{"compound": "amorphous-phase InGaZnO4", "system": "O atom (neighbours Zn at 2.02 Å (which has 4 O), In at 2.11 Å (5 O), In at 2.12 Å (5 O), In at 2.27 Å (5 O); 2.54 Å from the defect) at an O vacancy (charge +2; the missing O was bonded to 3 In; nearest metals In at 2.1 Å, In at 2.2 Å, In at 2.2 Å, Zn at 3.0 Å and In at 3.2 Å)", "method": "r2SCAN with half a core hole", "remark": "such values missed their lab check; a learned potential made the glass", "ΔE_onset (O K-edge XAS, relative to the same atom without the defect) [eV]": -0.61, "O K-edge XANES centroid shift (same atom, with defect minus without) [eV]": -0.45}